| compound | symmetry | system | theory | remark | result |
|---|---|---|---|---|---|
| VSnPtSe<sub>6</sub> | Cm, monoclinic | sheet, 2 layers | r2SCAN+D3(BJ) | doubtful | ionization potential (IP) 5.79 eV |
| Zn<sub>6</sub>S<sub>5</sub>Se | C2, monoclinic | - | DFT (PBEsol) | - | ΔH<sub>f</sub> -0.80 eV atom⁻¹ |
| RbCaCO<sub>3</sub>F | P-6m2, hexagonal | - | DFT (PBEsol) | without LO-TO splitting | maximum zone-center phonon frequency (no LO-TO splitting) 1462 cm^-1 |
| wurtzite CdSe | - | point defect Ti<sub>Cd</sub>, 5.56% Ti | DFT (PBEsol) | doubtful: the moment doesn't fit the electron count, so bands are partly filled on this k-mesh | total spin magnetic moment of the cell 1.75 Bohr magnetons; maximum local spin moment 1.282 Bohr magnetons |
| Pd<sub>12</sub>AgSn<sub>3</sub> | P4/mmm, tetragonal | - | DFT (r2SCAN) | - | a-axis length 4.007 Å; lattice constant c 15.84 Å |
| HfCo<sub>6</sub>Si<sub>6</sub> | P6/mmm, hexagonal | point defect Fe<sub>Co</sub>, 16.7% Fe | v2-sregTM | - | DOS within ~0.4 eV of E<sub>F</sub> 0.601 states/eV per atom; DOS spin polarization near E<sub>F</sub> -15.97 %; total spin magnetic moment of the cell 1.395 Bohr magnetons; maximum local spin moment 1.022 Bohr magnetons |
| (1 1 0)-oriented half-Heusler ZrNiBi surface | - | 11.0 Å film | hybrid DFT (HSE06) | doubtful: it includes the strain energy of another functional's geometry | surface energy γ 0.97 J/m2 |
| (1 1 0)-oriented Sc<sub>4</sub>CoNi<sub>3</sub> surface | P4/mmm, tetragonal | 8.8 Å film | DFT (PBEsol) | - | mean NN distance 2.559 Å; slab thickness between the outermost nuclei 6.712 Å; minimum atomic pair distance r<sub>min</sub> 2.462 Å |
| Ti<sub>2</sub>TaMo<sub>3</sub> | - | (110) film, about 9 Å thick, with Zr for the outermost Ti | hybrid DFT (HSE06) | - | calculated electronic band gap 0.00 eV |
| Be2SnGeP4 | I-4 | (100) surface, 5.3 Å film | DFT (PBEsol) | doubtful: the cells may differ in a second way, such as a distortion that only some of them made, so their differences needn't come from the stated change | surface energy γ 0.93 J/m2 |
| AgC<sub>4</sub>N<sub>3</sub> | Ima2, orthorhombic | point defect Pd<sub>Ag</sub>, 1 in 4 | DFT-LDA | - | total spin magnetic moment of the cell 0.999 Bohr magnetons; maximum local spin moment 0.591 Bohr magnetons |
| Ga<sub>6</sub>N<sub>3</sub>P<sub>2</sub>As | Pm, monoclinic | neutral point defect Li<sub>i</sub>, 24-atom cell, from the pure elements | N12 | doubtful: it includes the strain energy of another functional's geometry | E<sub>form</sub> 0.54 eV |
| Mn<sub>3</sub>Ge | P6<sub>3</sub>/mmc, hexagonal | point defect Ag<sub>Ge</sub>, 16.7% Ag | hybrid DFT (HSE06) | - | DOS within ~0.4 eV of E<sub>F</sub> 0.429 states/eV per atom; DOS spin polarization near E<sub>F</sub> -45.89 %; total spin magnetic moment of the cell 76.83 Bohr magnetons; maximum local spin moment 4.368 Bohr magnetons |
| (1 1 0)-oriented Ti<sub>4</sub>AuIn<sub>3</sub> surface | P4/mmm, tetragonal | 10.4 Å film | r2SCAN+SOC | - | DOS within ~0.2 eV of E<sub>F</sub> 1.069 states/eV per atom |
| CuO | P4<sub>2</sub>/mmc, tetragonal | point defect Te<sub>Cu</sub>, 1 in 16 | HSEsol | - | DOS within ~0.4 eV of E<sub>F</sub> 0.374 states/eV per atom |
| Hf<sub>3</sub>Zr<sub>4</sub>Sc<sub>5</sub>Co<sub>2</sub>Bi<sub>4</sub> | Amm2, orthorhombic | - | MACE-MPA-0 (machine-learned potential) | - | ΔH<sub>f</sub> -0.33 eV atom⁻¹ |
| (11-20)-oriented HgZn<sub>2</sub>Se<sub>2</sub>Te surface | P3m1, trigonal | 6.3 Å film | DFT (r2SCAN) | - | ionization potential (IP) 5.68 eV |
| ordered LaSe<sub>1.5</sub>S<sub>0.5</sub> | Imm2, orthorhombic | - | sX-LDA | doubtful: it includes the strain energy of another functional's geometry | ΔH<sub>mix</sub> relative to LaSe<sub>2</sub> (Immm) and LaS<sub>2</sub> (Immm) 24.28 meV atom⁻¹ |
| ordered W<sub>0.5</sub>Mo<sub>0.5</sub>SSe | P3m1, trigonal | point defect As<sub>Se</sub> (next to 3 Mo), 1 in 8 | SevenNet-0+D3(BJ) (machine-learned potential) | - | substitution energy E<sub>sub</sub> 0.93 eV |
| Cd2Hg4S3Se3 | Cm | - | hybrid DFT (HSE06) | - | calculated electronic band gap 0.58 eV |
| CaNi<sub>2</sub>F<sub>6</sub> | C2/m, monoclinic | - | DFT (PBEsol) | - | absorption edge at α = 10 μm⁻¹ 4.981 eV; reflectance at 589 nm 4.268 %; n(589 nm) 1.510; extinction coefficient at 589 nm 0.098; n(193 nm) 1.611; extinction coefficient at 193 nm 0.409 |
| WRu3CoSi5 | P4mm | (110) surface, 4.1 Å film | PET-OMat-S (machine-learned potential) | - | surface energy γ 1.39 J/m2 |
| Ti2MoFe | P4/mmm | (110) surface, 8.5 Å film | DFT (r2SCAN) | - | electron work function 4.40 eV |
| Zr2Te | C2/m | neutral Zr-on-Te antisite (site 2 of 2), 36-atom cell | DFT (r2SCAN) | - | mean outward NN displacement Δr around the defect -0.043 Å; maximum change in position of a host atom 0.192 Å |
| CoPt<sub>8</sub> | I4/mmm, tetragonal | - | MACE-MPA-0 (machine-learned potential) | - | isotropic shear modulus μ (Hill approximation) 70.91 GPa; Hill-averaged Young's modulus 194.7 GPa; C11 356.9 GPa; C12 183.7 GPa; C13 224.5 GPa; C33 316.9 GPa |
| Mg<sub>4</sub>Ce<sub>2</sub>PtCu | Amm2, orthorhombic | - | DFT-LDA | - | net spin moment 0.17 Bohr magnetons per atom |
| VNiP | P-62m, hexagonal | point defect Fe<sub>Ni</sub>, 1 in 9 | DFT (r2SCAN) | - | substitution energy E<sub>sub</sub> 0.50 eV |
| ZrTi<sub>5</sub>C<sub>6</sub> | P4/mmm, tetragonal | neutral point defect Vac<sub>Zr</sub>, 48-atom cell | DFT (PBEsol) | - | DOS within ~0.4 eV of E<sub>F</sub> 0.216 states/eV per atom |
| (1 1 0)-oriented ordered Sc<sub>0.5</sub>In<sub>0.25</sub>Al<sub>0.25</sub>N surface | P4/mmm, tetragonal | 4.4 Å film | MACE-MPA-0+D3(BJ) (machine-learned potential) | - | surface energy γ 1.31 J/m2 |
| D022 VAl<sub>3</sub> | I4/mmm, tetragonal | point defect Co<sub>V</sub>, 1 in 9 | hybrid DFT (HSE06) | - | substitution energy E<sub>sub</sub> 1.67 eV |
| Pb4SnSe2Te3 | C2/m | (010) surface, 8.9 Å film | hybrid DFT (HSE06) | - | ionization potential (IP) 4.95 eV |
| La<sub>3</sub>ScO | R-3m, rhombohedral | point defect S<sub>O</sub>, 1 in 7 | SevenNet-l3i5 (machine-learned potential) | - | substitution energy E<sub>sub</sub> 2.22 eV |